{"compound": "ordered Ba₁.₅Sr₀.₅HfSe₀.₅S₃.₅", "space_group": "P1, no. 1", "method": "r2SCAN", "remark": "doubtful", "harmonic average of the effective mass of holes over crystal directions [m_0]": 2.008}
{"compound": "BaZnCu", "space_group": "P6̄m2, no. 187", "method": "HSE06", "V/N [Å3/atom]": 28}
{"compound": "SrBeSi₂As₄", "space_group": "I4̄, no. 82", "method": "TASK", "effective mass of electrons [m_0]": 0.17}
{"compound": "NaScCuAgCl₆", "space_group": "R3, no. 146", "method": "r2SCAN", "maximum zone-centre vibrational frequency of the computational cell [cm-1]": 305.5}
{"compound": "TiAu₂Cu", "space_group": "P4/mmm, no. 123", "method": "PBEsol", "electronic density of states near the Fermi level (within about 0.2 eV) [states/eV per atom]": 0.629, "average band velocity magnitude at E_F [10⁵ m/s]": 4.440, "near-E_F spin polarization [%]": 1.84, "Hill shear modulus [GPa]": 33.48, "polycrystalline Young's modulus (Hill) [GPa]": 93.79, "elastic stiffness constant C11 [GPa]": 169.6}
{"compound": "ScTlGeCl₆", "space_group": "P312, no. 149", "method": "PET-MAD-S 1.6 (machine-learned potential)", "incompressibility [GPa]": 18}
{"compound": "Rb₂KTeH", "space_group": "P4/mmm, no. 123", "method": "PBEsol", "lowest zone-centre optic mode frequency (negative when imaginary) [cm-1]": 43.54, "⟨ε_∞⟩": 4.021, "isotropically averaged refractive index n(λ → ∞)": 2.005, "extraordinary minus ordinary refractive index": -0.012}
{"compound": "Ir₂Ag₅", "space_group": "C2/m, no. 12", "method": "r2SCAN", "remark": "without LO-TO splitting", "highest-frequency Γ mode without LO–TO splitting [cm-1]": 192}
{"compound": "Hf₂ZrRh", "space_group": "P4/mmm, no. 123", "method": "r2SCAN", "lowest zone-centre optic mode frequency (negative when imaginary) [cm-1]": 79.85}
{"compound": "cubic WO₃", "system": "(111) in-plane biaxial strain of +3.6%, no out-of-plane cell relaxation", "method": "HSE06", "average nearest-neighbor distance [Å]": 1.937, "shortest W nearest-neighbour distance [Å]": 1.937, "maximum first-shell W–neighbour separation r_max [Å]": 1.937}
{"compound": "BaBiBO4", "space_group": "C2/m", "method": "r²SCAN+D3(BJ)-ATM", "static ε_r": 17}
{"compound": "Sr4Cd4SiGe3", "space_group": "I4mm", "method": "PBEsol", "formation energy [eV/atom]": -0.5}